Q: What does r2SCAN give for Na5MnS4 in Pmmn, orthorhombic?
A: The field gradient Vzz (Mn) is -0.80 ×10²¹ V/m², the field gradient's asymmetry (Mn) is 0.64, the quadrupole coupling size (Mn) is 6.40 MHz and the highest NQR line (Mn) is 1.80 MHz.

Task: estimate the r2SCAN result for Rb7Au4Br in Cm, monoclinic.
Answer: field gradient Vzz (Br) 0.57 ×10²¹ V/m², field gradient's asymmetry (Br) 0.10, quadrupole coupling size (Br) 4.26 MHz and highest NQR line (Br) 2.13 MHz

Task: estimate the r2SCAN result for Ti2TaB4 in Immm.
Answer: field gradient Vzz (Ti) -1.25 ×10²¹ V/m², field gradient's asymmetry (Ti) 0.99, quadrupole coupling size (Ti) 7.48 MHz, highest NQR line (Ti) 1.43 MHz, field gradient Vzz (Ta) 12.1 ×10²¹ V/m² and field gradient's asymmetry (Ta) 0.31

Q: What does r2SCAN give for Mg2HfNb3N6 in C2/m?
A: The field gradient Vzz (Mg) is -0.33 ×10²¹ V/m², the field gradient's asymmetry (Mg) is 0.08, the quadrupole coupling size (Mg) is 1.57 MHz, the highest NQR line (Mg) is 0.471 MHz, the field gradient Vzz (Hf) is 6.37 ×10²¹ V/m² and the field gradient's asymmetry (Hf) is 0.50.

Task: estimate the r2SCAN result for Ag9ZnIn2 in P4/mmm, tetragonal.
Answer: field gradient Vzz (Zn) 0.72 ×10²¹ V/m², field gradient's asymmetry (Zn) 0.00, quadrupole coupling size (Zn) 2.13 MHz, highest NQR line (Zn) 0.639 MHz, field gradient Vzz (In) 0.12 ×10²¹ V/m² and field gradient's asymmetry (In) 0.00

Q: What does r2SCAN give for ScZrInAl in P4mm?
A: The field gradient Vzz (Sc) is 0.27 ×10²¹ V/m², the field gradient's asymmetry (Sc) is 0.00, the quadrupole coupling size (Sc) is 1.45 MHz, the highest NQR line (Sc) is 0.310 MHz, the field gradient Vzz (Zr) is 3.20 ×10²¹ V/m² and the field gradient's asymmetry (Zr) is 0.00.

Q: What does r2SCAN give for HfCrZn11 in C2/m?
A: The field gradient Vzz (Hf) is -12.5 ×10²¹ V/m², the field gradient's asymmetry (Hf) is 0.37, the quadrupole coupling size (Hf) is 1019 MHz, the highest NQR line (Hf) is 215 MHz, the field gradient Vzz (Cr) is -1.11 ×10²¹ V/m² and the field gradient's asymmetry (Cr) is 0.64.

Q: What does r2SCAN+rVV10 give for La8As3Te4Se in R-3m, rhombohedral?
A: The field gradient Vzz (As) is -0.78 ×10²¹ V/m², the field gradient's asymmetry (As) is 0.92, the quadrupole coupling size (As) is 5.87 MHz, the highest NQR line (As) is 3.33 MHz, the field gradient Vzz (Se) is 0.58 ×10²¹ V/m² and the field gradient's asymmetry (Se) is 0.00.

Q: What does r2SCAN give for Sr2Mg3 in Fdd2, orthorhombic?
A: The field gradient Vzz (Sr) is 1.99 ×10²¹ V/m², the field gradient's asymmetry (Sr) is 0.60, the quadrupole coupling size (Sr) is 14.7 MHz and the highest NQR line (Sr) is 2.37 MHz.

Task: estimate the r2SCAN+U result for Ag3Co2Cl8 in C2/m, monoclinic.
Answer: field gradient Vzz (Co) 0.37 ×10²¹ V/m², field gradient's asymmetry (Co) 0.50, quadrupole coupling size (Co) 3.79 MHz and highest NQR line (Co) 0.791 MHz

Task: estimate the r2SCAN result for NbV6W5 in Immm, orthorhombic.
Answer: field gradient Vzz (Nb) -1.34 ×10²¹ V/m², field gradient's asymmetry (Nb) 0.58, quadrupole coupling size (Nb) 10.4 MHz and highest NQR line (Nb) 1.68 MHz

Q: What does r2SCAN give for Pd2SnGe in P2_1/c, monoclinic?
A: The field gradient Vzz (Sn) is 7.50 ×10²¹ V/m², the field gradient's asymmetry (Sn) is 0.78, the field gradient Vzz (Ge) is -7.09 ×10²¹ V/m², the field gradient's asymmetry (Ge) is 0.22, the quadrupole coupling size (Ge) is 33.6 MHz and the highest NQR line (Ge) is 5.58 MHz.

Q: What does r2SCAN+U give for Ba4Fe2WMoO12 in C2, monoclinic?
A: The field gradient Vzz (Fe) is 15.2 ×10²¹ V/m², the field gradient's asymmetry (Fe) is 0.05, the field gradient Vzz (W) is -4.45 ×10²¹ V/m², the field gradient's asymmetry (W) is 0.10, the field gradient Vzz (Mo) is -2.44 ×10²¹ V/m² and the field gradient's asymmetry (Mo) is 0.05.

Task: estimate the r2SCAN+rVV10 result for Co3RhTe8 in C2/m, monoclinic.
Answer: field gradient Vzz (Rh) 0.94 ×10²¹ V/m² and field gradient's asymmetry (Rh) 0.44

Q: What does r2SCAN give for ZrRhAl in Pnma?
A: The field gradient Vzz (Zr) is 4.91 ×10²¹ V/m², the field gradient's asymmetry (Zr) is 0.28, the quadrupole coupling size (Zr) is 20.9 MHz, the highest NQR line (Zr) is 6.17 MHz, the field gradient Vzz (Rh) is 13.6 ×10²¹ V/m² and the field gradient's asymmetry (Rh) is 0.54.

Task: estimate the r2SCAN result for Zn2ScAsO6 in C2/c, monoclinic.
Answer: field gradient Vzz (Zn) -1.88 ×10²¹ V/m², field gradient's asymmetry (Zn) 0.94, quadrupole coupling size (Zn) 5.53 MHz, highest NQR line (Zn) 1.48 MHz, field gradient Vzz (Sc) 5.23 ×10²¹ V/m² and field gradient's asymmetry (Sc) 0.12

Task: estimate the r2SCAN result for TaCo4Al3 in I4/mmm.
Answer: field gradient Vzz (Ta) -1.23 ×10²¹ V/m², field gradient's asymmetry (Ta) 0.00, quadrupole coupling size (Ta) 94.1 MHz, highest NQR line (Ta) 20.2 MHz, field gradient Vzz (Co) 1.79 ×10²¹ V/m² and field gradient's asymmetry (Co) 0.28

Q: What does r2SCAN+U give for SrCoO3 in C2/c, monoclinic?
A: The field gradient Vzz (Sr) is 5.71 ×10²¹ V/m², the field gradient's asymmetry (Sr) is 0.27, the quadrupole coupling size (Sr) is 42.1 MHz, the highest NQR line (Sr) is 6.98 MHz, the field gradient Vzz (Co) is -13.7 ×10²¹ V/m² and the field gradient's asymmetry (Co) is 0.26.

Task: estimate the r2SCAN result for BaAg2In in P6_3/mmc, hexagonal.
Answer: field gradient Vzz (In) 8.90 ×10²¹ V/m², field gradient's asymmetry (In) 0.00, quadrupole coupling size (In) 166 MHz and highest NQR line (In) 27.7 MHz

Task: estimate the r2SCAN result for YZrFe2Ge2C in Cm.
Answer: field gradient Vzz (C) -1.53 ×10²¹ V/m² and field gradient's asymmetry (C) 0.53

Task: estimate the r2SCAN+rVV10 result for FrNa2NbSe4 in I-42m.
Answer: field gradient Vzz (Fr) -5.30 ×10²¹ V/m², field gradient's asymmetry (Fr) 0.00, field gradient Vzz (Na) 1.18 ×10²¹ V/m², field gradient's asymmetry (Na) 0.00, quadrupole coupling size (Na) 2.96 MHz and highest NQR line (Na) 1.48 MHz

Q: What does r2SCAN+rVV10 give for FrK4Cl5 in Immm, orthorhombic?
A: The field gradient Vzz (Fr) is 18.7 ×10²¹ V/m² and the field gradient's asymmetry (Fr) is 0.43.

Q: What does r2SCAN+rVV10 give for Cs2CuNbS4 in Fddd, orthorhombic?
A: The field gradient Vzz (Cs) is -2.69 ×10²¹ V/m², the field gradient's asymmetry (Cs) is 0.75, the quadrupole coupling size (Cs) is 0.223 MHz, the highest NQR line (Cs) is 0.045 MHz, the field gradient Vzz (Cu) is -1.41 ×10²¹ V/m² and the field gradient's asymmetry (Cu) is 0.40.

Q: What does r2SCAN give for Y3CuGa3 in C2/m, monoclinic?
A: The field gradient Vzz (Cu) is 3.47 ×10²¹ V/m², the field gradient's asymmetry (Cu) is 0.21, the quadrupole coupling size (Cu) is 18.4 MHz and the highest NQR line (Cu) is 9.29 MHz.